When NbReSi in Ima2 (r2SCAN structure, axes c < a < b) is calculated with r2SCAN + spin-orbit coupling, the ballistic conductance per unit area across the (001) plane is 0.157 ×10¹⁵ S/m², the ballistic conductance per unit area across the (100) plane is 0.210 ×10¹⁵ S/m², the ballistic conductance per unit area across the (010) plane is 0.187 ×10¹⁵ S/m², the ballistic conductance per unit area across the (110) plane is 0.206 ×10¹⁵ S/m², the ballistic conductance per unit area across the (101) plane is 0.199 ×10¹⁵ S/m² and the ballistic conductance per unit area across the (011) plane is 0.172 ×10¹⁵ S/m². When BePd₃ in Cmcm (r²SCAN geometry, a < c < b setting) is calculated with r2SCAN + spin-orbit coupling, the ballistic conductance per unit area across the (111) plane is 0.685 ×10¹⁵ S/m².